{"formula": "ordered In₀.₅Ga₀.₅Se", "sg": "I222, orthorhombic", "case": "uniaxial [010] strain of +0.5%", "xc": "PBE", "calculated band gap [eV]": 0.00}
{"formula": "Heusler FeNi2Si", "sg": "Fm-3m", "xc": "SevenNet-l3i5 (machine-learned potential)", "cell volume per atom [Å^3/atom]": 11.5}